Compound & System & Theory & Remark & Result \\
\hline
β-Si$_{3}$N$_{4}$ & Y at the Si position ($\mathrm{Y_{Si}}$), charge -2, spin 1/2, about Cs symmetry, nucleus: N with 3 Si at 1.71 to 1.76 Å, 3.25 Å from the atom with the most spin & HSE06 & this charge is never the stable one & isotropic ¹⁴N hfcc 49.6 MHz; ¹⁴N anisotropic hyperfine constant b (A∥ = a + 2b) 2.04 MHz; ¹⁴N nuclear quadrupole coupling constant -1.95 MHz; η 0.23; ∫(ρ↑ − ρ↓) dV over the atom's Voronoi cell 0.077 electrons; spin-up minus spin-down s occupation in the atom's PAW sphere 0.015 electrons \\
amorphous SiO$_{2}$ with 4.1 OH per 100 Å² of surface & MoO2Cl2 adsorbed on a full inhibitor layer of CF3COOH (bound by CF3COOH + OH* → C2O2F3* + H2O; 3.4 per nm²), lateral cell area 1.45 nm², under 10 Pa of gas & transition-state theory on rev-vdW-DF2//r2SCAN+rVV10 & not checked against measurements; one patch of a glass that a learned potential made; the slab has a lower form; with estimated vibrations & log10(equilibrium coverage) of the molecularly adsorbed species at 400 °C, as a fraction of sites and with reactions neglected -10.8 \\
the gas-phase reaction GaH2(NEt2) → GaH2(NHEt) + C2H4 & - & PBE0-D3(BJ) & not checked against measurements & reaction enthalpy change, ΔH$_{rxn}$ (298 K) 86.1 kJ mol⁻¹; reaction entropy at 298 K and 1 bar 168 J/(mol K) \\
interstitial W inside the layer in free-standing monolayer WS2 (2H) under 2% biaxial tension & - & rev-vdW-DF2 & the same atoms are lower as another defect; not checked against measurements & E^f[D^0] with bcc W as the W reservoir 4.87 eV; neutral defect formation energy (W-rich) 4.87 eV; neutral defect formation energy (S-rich) 7.32 eV \\